Calculated properties

[PBEsol] palladium(II) oxychloride in I41/amd, point defect V_Pd^{0}, 30-atom cell, from the pure elements: defect formation energy = 1.6 eV
[PBEsol0] In7GaAsSb7 in P1, point defect V_In^{0} (site 1 of 7), 48-atom cell (remark: doubtful): net spin moment of the cell = 0.500 μB, largest spin moment on one atom = 0.058 μB